Computed values

orthorhombic FeNi₂Cu (Pmmm) | r2SCAN | colour CIELAB (L*): 83 | colour CIELAB (a*): -2 | colour CIELAB (b*): 0.00 | colour CIELAB (C*): 2
monoclinic SrMnInCl₅ (C2/c) | r2SCAN+U+rVV10 | electrons per atom (filled shells, Mn 3d): 5.2 | band centre from the valence band top (filled shells, Mn 3d): -3.02 eV | electrons per atom (filled shells, In 5s): 2.0 | band centre from the valence band top (filled shells, In 5s): -1.66 eV | electrons per atom (filled shells, In 5p): 0.7 | electrons per atom (filled shells, Cl 3p): 5.7